Formula; Space group; Case; Method; Remark; Result
amorphous InGaZnO4 with 6.9 OH groups/nm²; -; "surface Ga atom (bonded to 4 O; 4.7 Å below the adsorbate-free surface's top heavy atom) beside intact adsorbed TaCl5, areal coverage of 0.86 per square nanometer"; PBEsol ΔSCF on r²SCAN+rVV10 geometries; "its lab check passed, but had no case like this; one small patch, and a learned potential made the glass; the surface is metastable, as it has a lower form; its calibration, in a metal, may not carry over; at best metastable, as a reacted form is lower; a bond of the surface opens"; Ga 2p3/2 core ionization energy (relative to the vacuum level of the surface with no adsorbate, calibrated using one experimental peak) 1121.36 eV
monoclinic (P21/c) ZrO2 with Ce on 3.12% of the cation sites; -; stress-free, one quasi-random Zr31CeO64 cell; GGA-PBEsol; -; "εr^S (static, mean) 21.1; lowest principal clamped static permittivity ε^S 17.4; intermediate principal value of the clamped static dielectric tensor 21.9; highest principal static relative permittivity at constant strain 23.9"
the aqueous cleavage of the Si-N bond of Si(OH)3-NHSiH3 (a cluster model of silicon nitride) by water (helped by NH4⁺); -; 3 further explicit waters, etchant at 1 mol/L, associative path; ωB97M-V/SMD//B3LYP-D4; this method missed its lab check; "electronic complexation energy (reactant complex minus separated reactants) -44.8 kJ mol⁻¹; electronic energy of TS1 (Si–O bond formation and H transfer) relative to the separated reactants 7.3 kJ mol⁻¹; Eel(INT1, adduct) − Eel(separated reactants) -11.0 kJ mol⁻¹; electronic energy of the second transition state (2 hydrogen transfers) with respect to the isolated reactants 0.2 kJ mol⁻¹; ΔEel(separated reactants → adduct IM2) -52.2 kJ mol⁻¹; ΔEel of the Si–N bond-breaking transition state TS3 vs. separated reactants -38.5 kJ mol⁻¹"
sinoite (disilicon dinitride oxide); -; substitutional P on the N site (PN); HSE; this charge state isn't settled; "d_min(P–Si), q = -3 2.09 Å; P dopant offset from the lattice site at q = -3 2.31 Å"
rutile TiO2; -; (110) film strained 25% of the way to the lattice of RuO2, space group Cmm2, the ideal rutile cell's axes a ≤ b, single domain at 0 K and fixed strain; GGA-PBEsol; "the same calculation in r2SCAN+rVV10 missed its lab check; functionals disagree on whether it's polar; the cell is polar, so this may be a frozen ferroelectric's response; its symmetry isn't settled; undoped rutile TiO2 comes out much too soft"; "mean static relative permittivity 394; zero-frequency dielectric constant for E ⊥ film plane 399; a-axis static dielectric constant 326; b-axis static k value 326; c-axis static dielectric constant 530"
wurtzite Al0.67Sc0.33N alloyed with Lu at 4.17% of the cation sites; -; no applied stress, one SQS realization with cell contents Al30Sc16Lu2N48, uniformly poled (one domain); r²SCAN+rVV10; -; "clamped-ion piezoelectric coefficient e33 -0.49 C m⁻²; internal-relaxation part of the piezoelectric stress coefficient e33 3.13 C m⁻²; C33 at fixed internal atomic coordinates 354 GPa"
Si (silicon); -; F–vacancy complex (F(i)–V(Si)), charge -1, Cs symmetry, local vibrational mode: the only one, mainly a stretch of Si-F; PBEsol at r²SCAN's lattice; the ground state's spin is unsure; harmonic vibrational frequency (64-site supercell, single k-point) 719 cm⁻¹
gas-phase dissociation GaMe2(acac) → GaMe2 + acac; -; acac: acetylacetonato; r²SCAN-D4//ωB97X-D3(BJ); not checked against measurements; energy required to break the bond at T = 0 K 4.61 eV
gaseous IO2; -; name: iodine dioxide; ωB97M-V without VV10//ωB97X-D3(BJ); not checked against measurements; isotropic static electronic polarizability 6.35 Å3
a bilayer of MoSSe (S-Mo-Se from the bottom) in AbA BaB stacking; -; sites lettered from the bottom, anions in capitals; rev-vdW-DF2; not checked against measurements; "valence-band maximum (VBM) vs. vacuum above the slab -4.738 eV; conduction band minimum relative to the top vacuum level -3.847 eV"
amorphous SiO2 with 4.1 OH per nm²; -; "reaction O-[C6H15Si]* + MoO2Cl2 → O-MoOCl2(O[C6H15Si])* at a full inhibitor layer of butyl(dimethylamino)dimethylsilane (bound by SiMe2(nBu)(NMe2) + H* → SiC6H15* + C2H7N; 2.1 per nm²), less one molecule per cell,, 1.45 nm² cell, gas at 10 Pa"; transition-state theory on optB88-vdW//r²SCAN+rVV10; "not checked against measurements; an unconfirmed saddle; one patch of a glass that a learned potential made; the product can fall back, so it assumes a further step that takes 1 s; the slab has a lower form; with estimated vibrations"; "log10(r_net / s⁻¹) per site at 250 °C, competing reactions neglected -8.2; log10(r_net / s⁻¹) per site at 400 °C, competing reactions neglected -9.1; log10(r_net / s⁻¹) per site at 550 °C, competing reactions neglected -10.0"
gas-phase reaction SnCl4(py) → SnCl4 + pyridine; -; py: pyridine; a collision-limit estimate on CCSD(T)//PBE0-D3(BJ); not checked against measurements; "upper-bound log10 k(p→∞) at 200 °C, with k in s⁻¹ 10.9; upper-bound log10 k(p→∞) at 300 °C, with k in s⁻¹ 12.1; upper-bound log10 k(p→∞) at 400 °C, with k in s⁻¹ 13.0"
an N dangling bond (backed by two Si) near the interface of nitrided SiO2 on Si0.75Ge0.25(110) strained to Si; -; 0.2 Å into the Si0.75Ge0.25 from interface 2; HISS; "one site in one model; the defect moves or rebonds away from this site; the same calculation in HSE06 failed its lab check on Si and SiC"; +1/0 CTL relative to the Si0.75Ge0.25 VBM 0.42 eV
polar orthorhombic (Pca21) ZrO2 with La on 12.5% of the cation sites and Ta on 12.5% of the cation sites; -; stress-free, one quasi-random Zr24La4Ta4O64 cell, single domain, axis 1 the long one and 3 along the polarization as counted from fluorite; GGA-PBEsol; "not checked against measurements; the polar phase is strongly distorted; functionals disagree widely"; e33 -2.68 C m⁻²
a-InGaZnO (In:Ga:Zn = 4:2:3); -; "In atom (bonded to 5 O; 3.39 Å from the defect) at interstitial H (charge +1; as a hydroxyl; nearest metals Zn at 2.4 Å, In at 2.4 Å, In at 2.7 Å, In at 2.8 Å and In at 3.0 Å)"; r²SCAN; "not checked against measurements; a learned potential made the glass; without the cell's charged background, about 0.2 eV higher per unit of positive charge; with the core hole its sign may differ"; "In 1s XPS binding energy shift (initial-state approximation) referenced to the mean of all In sites in the defect-free film 0.21 eV; change in the atom's initial-state In 1s binding energy on introducing the defect 0.04 eV"
Si at the (10-12)[1-210] symmetric tilt grain boundary in hcp Ru; -; substituting for Ru 3.4 Å from the boundary plane, one solute atom per 0.69 nm²; r²SCAN; this method missed its lab check; segregation energy relative to a substitutional site in bulk Ru (negative = favorable segregation) -0.06 eV
Cu(acac)2 adsorbed on Al-terminated θ-CuAl2(001) precovered with 1.1 acac per nm²; -; 1.83 nm² cell, acac: acetylacetonate; rev-vdW-DF2; "this method missed its lab check on clean surfaces; it may split as it lands"; ΔE_ads (negative for stable adsorption) -4.83 eV
hydroxylated α-Al2O3(1-102) substrate with 4.1 × 10¹⁴ terminal and 4.1 × 10¹⁴ bridging OH groups per cm²; -; "C atom (in C3H9Si; bonded to 3 H and Si; one of 3 alike) of the adsorbed product of the step O-H* + SiMe3(NMe2) → O-SiMe3* + HNMe2, areal coverage of 0.82 per square nanometer"; PBEsol ΔSCF on r²SCAN+rVV10 geometries; "its lab check passed, but had no case like this; the product may have lower forms"; C 1s core ionization energy (relative to the vacuum level of the surface with no adsorbate, calibrated using one experimental peak) 288.72 eV
YAl3N4; Cm, no. 8; substitutional Ni on the Y site (NiY), alloy with an ordered atomic arrangement; G0W0 from r²SCAN + r²SCAN relaxation energies; "less sure for a partly filled d or f shell; a charge may not be stable; the carriers may be the host's own; the host's gap may be too narrow; not converged with the cell's size; not checked against measurements"; charge-state transition level (3+/2+) referenced to the VBM 0.20 eV
gaseous GaBrI; -; name: bromoiodogallium; ωB97X-D3(BJ); -; "harm. freq. (mode 1/3, ascending) 70 cm⁻¹; harm. freq. (mode 2/3, ascending) 231 cm⁻¹; harm. freq. (mode 3/3, ascending) 314 cm⁻¹"
gaseous BN⁺; -; quartet, cation of: boron mononitride; ωB97X-D3(BJ); -; "zero-point vibrational energy (ZPVE) 0.071 eV; vibrational wavenumber in the harmonic approximation 1137 cm⁻¹"
O-vacancy defect in an a-In-Zn-O film composition of In:Zn = 1:1 (atomic); -; 162-atom cell, configuration 6; HSE06 (relaxed in HSE06); "a learned potential made the glass; not checked against measurements; the RPA puts such levels lower in energy"; CTL (+2/0) depth from the CBM, most stable site at each charge -0.18 eV
gaseous Y(SiH3)3; -; name: tris(silyl)yttrium; binary-encounter-Bethe (BEB) theory on Hartree-Fock orbitals with an ωB97M-V threshold; "not checked against measurements; Hartree-Fock's electronic state may differ from DFT's"; "maximum of the total ionization cross section σ_ion(E) for electron collisions 19.5 Å²; electron energy at which the ionization cross section peaks 55 eV"
Mo(OH)F4* + H* -> MoF4* + H2O* on Mo (110); -; -; rev-vdW-DF2; this method puts whole depositions too far uphill; reaction energy with each species adsorbed separately 0.91 eV
undercoordinated C atom with three Si neighbours near the interface of 4H-SiC/SiO2 on the polar faces of the 4H-SiC; -; 0.8 Å into the 4H-SiC from interface 2, the C face, (000-1), of 4H-SiC against SiO2, total charge 0, reaction: C• + HF → C-F + H; HSE; "one path at one site in one model; not checked against measurements"; "energy change from the isolated neutral dangling bond and gaseous HF to the initial state -0.16 eV; apparent reaction barrier measured from the isolated neutral dangling bond and gaseous HF 3.24 eV; FS energy referenced to the separated reactants, neutral dangling bond and gas-phase HF 2.42 eV; reaction energy ΔEr with non-interacting reactants and non-interacting products 2.37 eV"
bare β-Si3N4(0001); -; "etch step *NH + HBr(g) → Br (on 1 Si) + *NH-H (HBr splitting its H-Br bond; once the site has reacted with 1 HBr), 1.50 nm² cell"; r²SCAN+rVV10; "not checked against measurements; the surface is metastable, as it has a lower form"; "ΔE_ads prior to reaction (< 0 when bound) -0.87 eV; energy of the product state with respect to the non-interacting reactants -2.00 eV"
surface reaction TiBr(ads) → Ti(ads) + Br(ads) on Si-terminated C49-phase TiSi2(021) (a < c < b setting); -; -; r²SCAN+rVV10//rev-vdW-DF2; "the same calculation in rev-vdW-DF2 missed its lab check; the surface itself rearranges"; forward activation barrier from the adsorbed reactant 1.15 eV
gaseous Ge(O)Me2; -; name: dimethyloxogermanium; ωB97M-V without VV10//ωB97X-D3(BJ); not checked against measurements; isotropic static electronic polarizability 8.79 Å3
bare monoclinic HfO2(-111); -; one impact of a neutral 5 eV Cl atom, incident along the normal, aimed at a point 0.1 Å from the highest Hf atom, on a line that passes 1.69 Å from O at the top and 0.10 Å from Hf 0.9 Å below the top, slab at 0 K, depths below the host's highest atom, negative above it; r²SCAN molecular dynamics; one trajectory, not a mean; "kinetic energy of the target slab 1.3 fs into the simulation 0.00 eV; kinetic energy of the target slab 13.2 fs into the simulation 0.00 eV; kinetic energy of the target slab 24.9 fs into the simulation 0.02 eV; kinetic energy of the target slab 36.2 fs into the simulation 0.07 eV; kinetic energy of the target slab 51 fs into the simulation 0.62 eV; kinetic energy of the target slab 53.2 fs into the simulation 0.98 eV"
bare TiN(100); -; "reaction MoOF4 → MoOF3* + F* at a full inhibitor layer of acetylacetone (enol) (bound by Hacac → C5H7O2* + ½ H2; 3.4 per nm²), less one molecule per cell,, 1.78 nm² cell, gas at 10 Pa"; transition-state theory on optB88-vdW//r²SCAN+rVV10; "not checked against measurements; its electronic state is in doubt; with estimated vibrations"; log10 of the reaction probability at 400 °C 0.0
bare (010) surface of NiSi (space group Pnma, b < a and b < c); -; "surface Si atom (bonded to 4 Ni and Si, and to C of the adsorbate; 0.1 Å above the adsorbate-free surface's top heavy atom) beside intact adsorbed EtCOOH, areal coverage of 0.89 per square nanometer"; r²SCAN+rVV10; "the thin slab distorts; the surface is metastable, as it has a lower form; at best metastable, as a reacted form is lower; a bond of the surface opens"; "distance from Si to its nearest bonded Ni neighbour 2.29 Å; max. Si-Ni bond distance 2.38 Å; r(Si-Si) 2.54 Å; Si(surface)-C(adsorbate) bond distance 2.01 Å"
wurtzite Al0.67Sc0.33N alloyed with B at 16.7% of the cation sites; -; (0001) growth plane, +1% biaxial strain, one quasi-random Al24Sc16B8N48 simulation cell, free of domain walls; r²SCAN+rVV10; not checked against measurements; "elastic modulus C11 266 GPa; elastic modulus C12 137 GPa; elastic modulus C13 118 GPa; elastic modulus C33 185 GPa; elastic modulus C44 100 GPa"